Simulation summary

SrYRh2In4 [Amm2] / DFT (r2SCAN) / bulk modulus 78 GPa
orthorhombic Cu₃Co₄ZrO₁₂ [#71] / r²SCAN+U / magnetisation 0.065 T / spin polarisation at Fermi level 60 %
orthorhombic CuInHfSe₃ [#63] / r²SCAN + spin-orbit coupling / r2SCAN gap with the coupling 0.69 eV
orthorhombic Y₂RuB₆ [#55] / DFT (r2SCAN) / nearest neighbours (B–B) 1.72 Å / nearest neighbours (Ru–B) 2.34 Å / nearest neighbours (Y–B) 2.60 Å